Simulation summary

[DFT (PBEsol)] ZnV2O4 (I4_1/amd), Ni at the vanadium position, 1 in 8 (remark: not the ground state): N(E) within ~0.4 eV of EF = 0.629 states/eV per atom, spin polarisation near the Fermi level = 70.11 %, total spin magnetic moment of the cell = 14.81 Bohr magnetons, largest on-site spin moment = 1.548 Bohr magnetons
[r2SCAN meta-GGA] MgPd2As (Pnma): N(E) within ~0.4 eV of EF = 0.313 states/eV per atom
[optPBE-vdW] Sc3Rh (Pnma): N(E) within ~0.4 eV of EF = 1.065 states/eV per atom
[DFT (PBEsol)] Ca2Ag3AlSn4 (C222), Pb substituting for Sn (site 3 of 3), 1 in 12: N(E) within ~0.4 eV of EF = 0.224 states/eV per atom
[TPSS] A15 Ta3Au (Pm-3n): N(E) within ~0.4 eV of EF = 1.118 states/eV per atom
[r2SCAN meta-GGA] ZrSnTe4, 2D form: N(E) within ~0.4 eV of EF = 0.371 states/eV per atom
[r2SCAN meta-GGA] Ca2Cu4PtGe3 (C222), As substituting for Ge (4-fold site), 1 in 9: N(E) within ~0.4 eV of EF = 0.368 states/eV per atom
[r2SCAN meta-GGA] Cr3MnGa2 (P4mm), neutral Cr-on-Mn antisite, 24-atom cell: N(E) within ~0.4 eV of EF = 0.715 states/eV per atom
[DFT-LDA] TaWS4 (R3m): N(E) within ~0.4 eV of EF = 0.345 states/eV per atom
[r2SCAN meta-GGA] Zr4C2SiSn (P-6m2), neutral Si-on-C antisite defect, 32-atom cell: N(E) within ~0.4 eV of EF = 0.359 states/eV per atom
[AM05] AlB2-type HfB2 (P6/mmm), Cr substituting for Hf, 12.5% Cr: N(E) within ~0.4 eV of EF = 0.212 states/eV per atom
[MS0] MgTiPd (P4/nmm), neutral Pd-on-Ti antisite defect, 54-atom cell: N(E) within ~0.4 eV of EF = 0.544 states/eV per atom
[HSEsol] Ti4Si3Ge (P2/m), As at the Si position (site 1 of 3), 8.33% As: N(E) within ~0.4 eV of EF = 0.375 states/eV per atom
[DFT (PBEsol)] Ti2WMn3 (P4/mmm), neutral Mn-on-Ti antisite defect, 24-atom cell: N(E) within ~0.4 eV of EF = 0.699 states/eV per atom, total spin magnetic moment of the cell = 0.000 Bohr magnetons, largest on-site spin moment = 0.000 Bohr magnetons
[HSE03] Sc4Au3In (R-3m), neutral Au monovacancy (14-fold site), 32-atom cell: N(E) within ~0.4 eV of EF = 0.585 states/eV per atom
[DFT (PBEsol)] La4Pt3Au (Pmm2), neutral Au-on-Pt antisite defect (site 3 of 3), 32-atom cell: N(E) within ~0.4 eV of EF = 0.756 states/eV per atom
[HSE06 hybrid DFT] L12 TiPt3 (Pm-3m), La substituting for Ti, 1 in 8: N(E) within ~0.4 eV of EF = 0.204 states/eV per atom
[HISS] Pt6Zn8Al (R-3), neutral C interstitial defect, 30-atom cell: N(E) within ~0.4 eV of EF = 0.283 states/eV per atom
[r2SCAN+SOC] D022 NbAl3, Zn at the Nb position, 1 in 9: N(E) within ~0.4 eV of EF = 0.200 states/eV per atom
[WC] Heusler MnCo2Ge, Cu at the Co position, 1 in 16: N(E) within ~0.4 eV of EF = 0.487 states/eV per atom, spin polarisation near the Fermi level = 40.47 %, total spin magnetic moment of the cell = 38.91 Bohr magnetons, largest on-site spin moment = 2.975 Bohr magnetons
[rVV10] Mo3Ti2S5Se5 (Cm): N(E) within ~0.4 eV of EF = 0.431 states/eV per atom
[MS-B86bl] Hf2Nb2CN3 (P4/mmm): N(E) within ~0.4 eV of EF = 0.403 states/eV per atom
[DFT (PBEsol)] HfZrMoRh (F-43m), neutral Rh-on-Zr antisite defect, 32-atom cell: N(E) within ~0.4 eV of EF = 0.736 states/eV per atom
[r2SCAN meta-GGA] Mg2FeO4 (Fddd), neutral Fe-on-Mg antisite, 28-atom cell: N(E) within ~0.4 eV of EF = 0.247 states/eV per atom, spin polarisation near the Fermi level = 73.96 %, total spin magnetic moment of the cell = 22 Bohr magnetons, largest on-site spin moment = 3.740 Bohr magnetons